Calculated properties

amorphous In-Ga-Zn oxide (In:Ga:Zn = 2:1:1), O atom (bonded to 2 In, 1 Ga and 1 Zn at 2.04 to 2.11 Å), defect-free, quenched sample 3; r2SCAN with semicore states (remark: such values missed their lab check; a learned potential made the glass); quadrupole coupling C_Q of ¹⁷O: 3.15 MHz
a-InGaZnO4 at a low density of 5.24 g/cm³, O atom (bonded to 2 In and 2 Zn; 3.02 Å from the defect) at an O vacancy holding one H (charge +1; as H on metal; the missing O was bonded to 2 In and 1 Zn; nearest metals In at 2.0 Å, In at 2.1 Å, Zn at 2.2 Å, Zn at 3.1 Å and Ga at 3.2 Å); DFT-r2SCAN (remark: such values missed their lab check; a learned potential made the glass; the sign means little, as η is near 1); quadrupole coupling C_Q of ¹⁷O: -3.98 MHz; field-gradient asymmetry η: 0.91
In2O3 (amorphous), O atom (bonded to 4 In; 3.23 Å from the defect) at interstitial H (charge -1; as H on metal; nearest metals In at 1.7 Å, In at 2.0 Å, In at 3.0 Å, In at 3.1 Å and In at 3.1 Å); HSE06 on r2SCAN geometries (remark: such values missed their lab check; a learned potential made the glass; usually not the lowest form at this charge; includes a lasting rearrangement of the glass); quadrupole coupling C_Q of ¹⁷O: 2.04 MHz
a-InZnO (In:Zn = 1:3), O atom (bonded to 3 Zn at 1.85 to 1.94 Å), quenched, defect-free, sample ID 4; HSE06 on r2SCAN geometries (remark: such values missed their lab check; a learned potential made the glass; the sign means little, as η is near 1); quadrupole coupling C_Q of ¹⁷O: 2.26 MHz
a-GaZnO (Ga:Zn = 1:2), O atom (bonded to 2 Ga and 1 Zn; 2.60 Å from the defect) at interstitial H (charge -1; as H on metal; nearest metals Zn at 1.7 Å, Zn at 1.7 Å, Zn at 2.6 Å, Ga at 2.6 Å and Zn at 3.4 Å); HSE06 on r2SCAN geometries (remark: such values missed their lab check; a learned potential made the glass; usually not the lowest form at this charge); quadrupole coupling C_Q of ¹⁷O: 4.76 MHz
amorphous In-Ga oxide (In:Ga = 1:2), O atom (bonded to 2 In and 1 Ga; 3.03 Å from the defect) at interstitial H (charge +1; as a hydroxyl; nearest metals Ga at 2.5 Å, In at 2.6 Å, In at 2.6 Å, In at 2.9 Å and In at 2.9 Å); HSE06 on r2SCAN geometries (remark: such values missed their lab check; a learned potential made the glass; includes a lasting rearrangement of the glass); quadrupole coupling C_Q of ¹⁷O: 5.05 MHz
amorphous indium gallium zinc oxide with an atomic ratio of In:Ga:Zn = 3:1:2, O atom (bonded to 2 In and 1 Zn; 1.67 Å from the defect) at interstitial H (charge +1; as a hydroxyl; nearest metals Zn at 2.3 Å, Zn at 2.3 Å, In at 2.6 Å, In at 2.9 Å and In at 3.0 Å); DFT-r2SCAN (remark: such values missed their lab check; a learned potential made the glass); quadrupole coupling C_Q of ¹⁷O: 4.47 MHz; field-gradient asymmetry η: 0.19
a-InGaO (In:Ga = 1:5), O atom (bonded to 1 In and 2 Ga; 3.04 Å from the defect) at interstitial H (charge -1; as a hydroxyl; nearest metals Ga at 2.4 Å, Ga at 2.4 Å, In at 2.5 Å, In at 2.6 Å and Ga at 3.0 Å); LAK on r2SCAN geometries (remark: such values missed their lab check; a learned potential made the glass; metals trap two of the electrons, and in HSE06 such forms are almost never as stable as charge +1); quadrupole coupling C_Q of ¹⁷O: 5.64 MHz
amorphous In-Zn oxide (In:Zn = 1:1), O atom (bonded to 1 In and 3 Zn; 2.77 Å from the defect) at an O vacancy (charge +2; the missing O was bonded to 4 In; nearest metals In at 2.1 Å, In at 2.3 Å, In at 2.6 Å, In at 2.7 Å and Zn at 3.0 Å); HSE06 on r2SCAN geometries (remark: such values missed their lab check; a learned potential made the glass; includes a lasting rearrangement of the glass); quadrupole coupling C_Q of ¹⁷O: -4.42 MHz
amorphous indium gallium zinc oxide with an atomic ratio of In:Ga:Zn = 2:1:3, O atom (bonded to 1 In and 3 Zn; 2.92 Å from the defect) at an O vacancy holding two H (charge +2; as one H on metal and a hydroxyl; the missing O was bonded to 1 In and 2 Zn; nearest metals Zn at 1.9 Å, In at 2.2 Å, Zn at 2.4 Å, In at 3.1 Å and Zn at 3.6 Å); DFT-r2SCAN (remark: such values missed their lab check; a learned potential made the glass); quadrupole coupling C_Q of ¹⁷O: 1.60 MHz; field-gradient asymmetry η: 0.71
amorphous indium gallium zinc oxide with an atomic ratio of In:Ga:Zn = 5:1:6, O atom (bonded to 1 In and 3 Zn; 2.98 Å from the defect) at interstitial H (charge -1; as a hydroxyl; nearest metals Zn at 2.4 Å, Zn at 2.5 Å, In at 2.5 Å, Zn at 2.5 Å and In at 2.9 Å); LAK on r2SCAN geometries (remark: such values missed their lab check; a learned potential made the glass; metals trap two of the electrons, and in HSE06 such forms are almost never as stable as charge +1; includes a lasting rearrangement of the glass); quadrupole coupling C_Q of ¹⁷O: 2.08 MHz
a-InZnO (In:Zn = 5:1), O atom (bonded to 4 In; 3.29 Å from the defect) at an O vacancy holding one H (charge +1; as H on metal; the missing O was bonded to 1 In and 2 Zn; nearest metals In at 1.8 Å, Zn at 2.1 Å, Zn at 2.7 Å, In at 3.6 Å and In at 3.6 Å); DFT-r2SCAN (remark: such values missed their lab check; a learned potential made the glass; the sign means little, as η is near 1); quadrupole coupling C_Q of ¹⁷O: -2.16 MHz; field-gradient asymmetry η: 0.97